Computed values

compound; space group; theory; result
Zr4Cu3; I4/mmm; r²SCAN; mean atomic volume 18 Å3/atom
Sc2ZnSn2; P4/mbm; r²SCAN; "reflectance at 450 nm 49 %; reflectance at 550 nm 55 %; reflectance at 633 nm 54 %; reflectance at 650 nm 53 %"